amorphous oxide of In and Zn in the atomic ratio 1:3, In atom (neighbours O at 2.07, 2.09, 2.18 and 2.21 Å; nearest metal Zn at 2.99 Å; 2.61 Å from the defect) at an O vacancy holding one H (charge 0; as H on metal; the missing O was bonded to 2 In and 2 Zn; nearest metals In at 2.0 Å, Zn at 2.1 Å, Zn at 2.3 Å, In at 2.6 Å and Zn at 2.7 Å) | HSE06 on r2SCAN geometries (remark: a learned potential made the glass; it may ionize in a larger cell; this form is never the stable one in HSE06) | site-projected s spin magnetisation (PAW sphere): 0.044 electrons | p contribution to the atom's net spin in its projector augmented-wave (PAW) sphere: 0.038 electrons | d component of the site-projected spin magnetisation (PAW sphere): 0.014 electrons
the aqueous oxidation of the Ge-Si bond of Ge(OH)2-Si on an edge of a ten-atom cage cut from silicon and capped with H, as on a (100) face, with Si elsewhere (a cluster model of SiGe) by peracetic acid, 3 further explicit waters, etchant at 1 mol/L, multistep oxidation | PBE0-D3(BJ)/SMD//B3LYP-D4 (remark: this method missed its lab check; the change with temperature is unreliable; ωB97M-V's barriers for Ge and SiGe are far above those from measured etch rates) | log10 of the Eyring rate constant per bond (s⁻¹) at 80 °C and 1 M etchant: -2.3